Computed values

Si_3≡Si• plus SH near the Si(001) interface with Al<sub>2</sub>O<sub>3</sub>, 0.9 Å into the Si from interface 1, the upper (001) face of Si against Al2O3
functional: DFT (r2SCAN)
remark: one site in one model; the site was built around H, so may be tight; a lower structure may be missing; the passivant also bonds to other atoms; not checked against measurements
passivation reaction energy (negative if exothermic) exchanging atoms with orthorhombic S8 and H2 molecules (Fermi level at mid-gap of Si): -0.33 eV
ΔE<sub>pass</sub> (from H<sub>2</sub>S, 1/2 H<sub>2</sub> released, E<sub>F</sub> at Si midgap, negative if exothermic): -0.05 eV